Simulation summary

1. AlTi2TaN4 (10-11) [P6_3/mmc, hexagonal]: PBEsol γ_surf 2.12 J/m²
2. Zr3Nb8C7 (10-16) [P-3m1, trigonal]: r2SCAN γ_surf 2.18 J/m²
3. SiSe [Cmcm], (010) surface: r2SCAN+rVV10 γ_surf 0.14 J/m²
4. YbRh2Ge2 (100) [P4/nmm, tetragonal]: PBEsol γ_surf 1.39 J/m²